First-principles data

GGA-PBE predicts that the (010) surface plane of Ag2O3 (silver sesquioxide) (space group Fdd2, No. 43) (film thickness 12.9 Å) has an electron affinity χ of 6.40 eV.
HSE06@PBE gives a 2D sheet of SnPtTeSSe2 (remark: doubtful) an electron affinity χ of 4.24 eV.
LDA predicts that the (11-20) surface plane of KNaGe7 (space group P3m1, No. 156) (film thickness 9.4 Å) has an electron affinity χ of 3.06 eV.
GGA-PBE predicts that the (110) surface plane of zincblende gallium mononitride (film thickness 14.6 Å) has an electron affinity χ of 4.12 eV. Measurements on GaN (P63mc) find an electron affinity of 4.1 eV (n-type).
r²SCAN+rVV10 predicts that a 2D sheet of PbSb2Te4 (space group R-3m, No. 166) (1-layer slab) has an electron affinity χ of 4.26 eV.
HSE gives the (10-10) surface plane of wurtzite lithium iodide (film thickness 11.9 Å) an electron affinity χ of 1.93 eV. As measured, LiI (Fm-3m) has an electron affinity of 1.4 eV.
revPBE gives the (100) surface of GaAlS3 (space group C2/m) (7.6 Å film) an electron affinity χ of 5.22 eV.
HSE06@PBE predicts that the (11-20) surface of LiGaAsI (space group R3m) (6.2 Å film) has an electron affinity χ of 3.89 eV.